Simulation summary

Crystal & Space group & System & Functional & Remark & Result \\
\hline
Cd2Mn3Ti6Tl & #65 & - & HISS+SOC & - & DOS near EF (about ±0.4 eV) 0.475 states/eV per atom \\
Al3AsTe2 & C2/m & - & HSE & - & DOS near EF (about ±0.4 eV) 0.234 states/eV per atom \\
SrPtSb-type AsBaPt & - & - & HSE12 & - & DOS near EF (about ±0.4 eV) 0.465 states/eV per atom; maximum phonon frequency at Γ (simulation cell) 207.9 cm-1 \\
Al2CTe & #115 & - & vdW-DF2 & - & DOS near EF (about ±0.4 eV) 0.174 states/eV per atom \\
GeSc6Se3Si2 & #12 & - & HSEsol & - & DOS near EF (about ±0.4 eV) 0.170 states/eV per atom; energy relative to the composition-weighted average of Sc2GeSe and Sc2SiSe in their R-3m forms 0.064 meV per atom \\
CuLaPt2Zn2 & #66 & - & DFT-LDA & - & DOS near EF (about ±0.4 eV) 0.434 states/eV per atom \\
RuAl5 & I4/mcm & - & r²SCAN & - & DOS near EF (about ±0.4 eV) 0.419 states/eV per atom \\
CdMg6W3Zn2 & #69 & - & GGA-PBEsol & - & DOS near EF (about ±0.4 eV) 0.816 states/eV per atom \\
HfS4Se6Ti4 & #156 & uniaxial strain ∥ [1-100]: -1.2% & HSE06+D3(BJ) & - & DOS near EF (about ±0.4 eV) 0.168 states/eV per atom; strain-induced change in total energy 1.227 meV per atom; uniaxial stress σ (positive in tension) -1.702 GPa \\
Al4Ir6TaV & #139 & uniaxial strain ∥ [001]: +2.4% & vdW-DF-cx & - & DOS near EF (about ±0.4 eV) 0.384 states/eV per atom \\
GdIr2Si2 & I4/mmm & +1% biaxial strain in the (001) plane & HSE & - & DOS near EF (about ±0.4 eV) 0.245 states/eV per atom; highest spin moment of any atom 7.140 μB; strain-induced change in total energy 4.279 meV per atom; average in-plane normal stress (+ tensile, − compressive) 4.089 GPa \\
B4FeRe3 & #6 & - & HSE & - & DOS near EF (about ±0.4 eV) 0.350 states/eV per atom; spin polarization ratio near the Fermi energy -18.34 %; highest spin moment of any atom 3.177 μB \\
Al2Ti & #194 & - & revTPSS & doubtful: the average over energy may be far from the value at the Fermi level itself, and can even change the other way & DOS near EF (about ±0.4 eV) 0.484 states/eV per atom \\
PbRh4Si3Y4 & #107 & - & GGA-PBEsol & - & DOS near EF (about ±0.4 eV) 0.694 states/eV per atom; Hill shear modulus 56.63 GPa; Hill Young's modulus EH 144.3 GPa; maximum phonon frequency at Γ (simulation cell) 327.9 cm-1; energy relative to the composition-weighted average of YRhSi and YRhPb in their P4/nmm forms 46.34 meV per atom; Poisson's ratio (Voigt–Reuss–Hill average) 0.274 \\
In2NSb & #156 & with the lattice vectors of In2NAs & DFT-LDA & - & DOS near EF (about ±0.4 eV) 0.284 states/eV per atom \\
O5Pr2S2Ti2 & #139 & - & PBEsol+SOC & - & DOS near EF (about ±0.4 eV) 1.169 states/eV per atom; highest spin moment of any atom 1.763 μB; largest magnitude of the atomic orbital moment μL 1.660 μB \\